According to vdW-DF2, GaEt3 adsorbed on bare TiN(111), ending in Ti (molecular adsorbate, areal density 1.08 nm⁻²) (remark: at best metastable, as a reacted form is lower in r2SCAN+rVV10) has a minimum Ga-Ti distance between adsorbate Ga and surface Ti of 2.78 Å.